DFT results

Compound & Case & Theory & Remark & E$_{el}$(INT1, adduct) − E$_{el}$(separated reactants) [kJ mol⁻¹] & Electronic energy of the second transition state (hydrogen transfer) with respect to the isolated reactants [kJ mol⁻¹] & INT2 (adduct) electronic energy relative to infinitely separated reactants [kJ mol⁻¹] & TS3 electronic energy (Si-O bond breaks, vs. free reactants) [kJ mol⁻¹] \\
\hline
aqueous cleavage of the Si-O bond of Si(OH)3-OAl(OH)3⁻ (a cluster model of a silicate of Al) by F⁻ & 1 M etchant, 3 more waters treated explicitly, associative channel & ωB97M-V/SMD//B3LYP-D4 & this method missed its lab check; continuum solvation is poor at so high a charge; includes the metal's uptake of water; the metal may hold too few waters; forms with a further bridge, which can be much lower, were left out & -34.7 & 6.0 & -25.2 & -1.7 \\